{"compound": "Ba2SiSb6", "space_group": "C2/m", "method": "DFT-r2SCAN", "magnetic moment [μB per atom]": 0.00}
{"compound": "Y2Rh2IrAuHg2", "space_group": "Pmmm", "method": "r2SCAN+rVV10", "formation energy [eV per atom]": -0.55}